Calculated properties

crystal & symmetry & system & theory & remark & result \\
\hline
Pb2ZrTiO6 & R3m, rhombohedral & substitutional W impurity at the Ti site & r2SCAN with HSE06 band edges & - & ZPL (h⁺ capture at q = +1) 3.08 eV; lattice reorganization energy λ (h⁺ capture, initial q = +1) 0.79 eV; ⟨ħω⟩ (h⁺ capture, initial q = +1) 83 meV; vertical emission energy for radiative hole capture by the +1 state 2.29 eV; free-to-bound emission linewidth at 300 K (hole capture in charge state +1) 0.63 eV \\
orthorhombic Y2W3O12 & - & W-on-Y antisite & r2SCAN with HSE06 band edges & further charges may be stable & zero-phonon line for electron capture in charge state +2 3.12 eV; reorganisation energy λ for electron capture by a centre of charge +2 0.66 eV; average phonon energy ⟨ħω⟩ for electron trapping at a defect of charge +2 102 meV; free-to-bound emission peak (radiative electron capture, initial q = +2) 2.46 eV; PL band width W(300 K) for electron capture by the +2 state 0.62 eV \\
Sr2Ge3O8 & C2/m & interstitial Ge & r2SCAN with HSE06 band edges & - & ZPL (h⁺ capture at q = 0) 3.66 eV; lattice reorganization energy λ (h⁺ capture, initial q = 0) 2.25 eV; ⟨ħω⟩ (h⁺ capture, initial q = 0) 35 meV; Huang–Rhys factor S (lower bound, hole capture, q = 0) 63.6; classical barrier ΔEb for non-radiative hole capture in the 0 charge state 0.22 eV; vertical emission energy for radiative hole capture by the 0 state 1.41 eV \\
rocksalt PbTe & - & substitutional Co impurity at the Pb site & r2SCAN+rVV10 with HSE06 band edges & further charges may be stable & ZPL (h⁺ capture at q = -1) 0.80 eV; lattice reorganization energy λ (h⁺ capture, initial q = -1) 0.15 eV; vertical emission energy for radiative hole capture by the -1 state 0.65 eV; free-to-bound emission linewidth at 300 K (hole capture in charge state -1) 0.21 eV \\
MgSnN2 & I-42d, tetragonal & substitutional Co impurity at the Sn site & r2SCAN with HSE06 band edges & - & zero-phonon line for electron capture in charge state +2 1.82 eV; reorganisation energy λ for electron capture by a centre of charge +2 0.30 eV; average phonon energy ⟨ħω⟩ for electron trapping at a defect of charge +2 78 meV; free-to-bound emission peak (radiative electron capture, initial q = +2) 1.52 eV; PL band width W(300 K) for electron capture by the +2 state 0.38 eV \\
M-type LuTaO4 & C2/c, monoclinic & substitutional W impurity at the Ta site & r2SCAN with HSE06 band edges & - & ZPL (h⁺ capture at q = 0) 3.94 eV; lattice reorganization energy λ (h⁺ capture, initial q = 0) 0.94 eV; ⟨ħω⟩ (h⁺ capture, initial q = 0) 82 meV; Huang–Rhys factor S (lower bound, hole capture, q = 0) 11.4; classical barrier ΔEb for non-radiative hole capture in the 0 charge state 2.41 eV; vertical emission energy for radiative hole capture by the 0 state 3.00 eV \\
Y6WO12 & R-3, rhombohedral & W-on-Y antisite & r2SCAN with HSE06 band edges & - & ZPL (h⁺ capture at q = +2) 3.37 eV; lattice reorganization energy λ (h⁺ capture, initial q = +2) 1.11 eV; ⟨ħω⟩ (h⁺ capture, initial q = +2) 65 meV; Huang–Rhys factor S (lower bound, hole capture, q = +2) 17.1; classical barrier ΔEb for non-radiative hole capture in the +2 charge state 1.15 eV; vertical emission energy for radiative hole capture by the +2 state 2.26 eV \\
Ba4Ta2O9 & P63/m, hexagonal & substitutional W impurity at the Ta site & r2SCAN with HSE06 band edges & further charges may be stable & ZPL (h⁺ capture at q = 0) 4.19 eV; lattice reorganization energy λ (h⁺ capture, initial q = 0) 1.05 eV; ⟨ħω⟩ (h⁺ capture, initial q = 0) 69 meV; Huang–Rhys factor S (lower bound, hole capture, q = 0) 15.3; classical barrier ΔEb for non-radiative hole capture in the 0 charge state 2.35 eV; vertical emission energy for radiative hole capture by the 0 state 3.14 eV \\
NaTa3O8 & Ibam, orthorhombic & substitutional W impurity at the Ta site, 8j site at (0.24, 0.26, 0) & r2SCAN with HSE06 band edges & - & ZPL (h⁺ capture at q = 0) 3.40 eV; lattice reorganization energy λ (h⁺ capture, initial q = 0) 0.74 eV; ⟨ħω⟩ (h⁺ capture, initial q = 0) 84 meV; Huang–Rhys factor S (lower bound, hole capture, q = 0) 8.8; classical barrier ΔEb for non-radiative hole capture in the 0 charge state 2.38 eV; vertical emission energy for radiative hole capture by the 0 state 2.66 eV \\
Rb2TbYO4 & P-3m1, trigonal & substitutional vanadium impurity at the Y site & r2SCAN with HSE06 band edges & - & ZPL (h⁺ capture at q = 0) 2.82 eV; lattice reorganization energy λ (h⁺ capture, initial q = 0) 1.00 eV; ⟨ħω⟩ (h⁺ capture, initial q = 0) 55 meV; Huang–Rhys factor S (lower bound, hole capture, q = 0) 18.1; classical barrier ΔEb for non-radiative hole capture in the 0 charge state 0.83 eV; vertical emission energy for radiative hole capture by the 0 state 1.82 eV \\
HfO2 & Pca21, orthorhombic & substitutional Ru impurity at the Hf site & r2SCAN with HSE06 band edges & - & zero-phonon line for electron capture in charge state 0 3.21 eV; reorganisation energy λ for electron capture by a centre of charge 0 0.90 eV; average phonon energy ⟨ħω⟩ for electron trapping at a defect of charge 0 67 meV; HR factor S, lower limit (e⁻ capture, charge state 0) 13.5; configuration-coordinate crossing-point barrier for electron capture by the 0 charge state 1.49 eV; free-to-bound emission peak (radiative electron capture, initial q = 0) 2.32 eV \\
LuNbO4 & P2/c, monoclinic & Nb self-interstitial & r2SCAN with HSE06 band edges & - & ZPL (h⁺ capture at q = +3) 2.51 eV; lattice reorganization energy λ (h⁺ capture, initial q = +3) 0.82 eV; ⟨ħω⟩ (h⁺ capture, initial q = +3) 52 meV; Huang–Rhys factor S (lower bound, hole capture, q = +3) 15.6; classical barrier ΔEb for non-radiative hole capture in the +3 charge state 0.87 eV; vertical emission energy for radiative hole capture by the +3 state 1.69 eV \\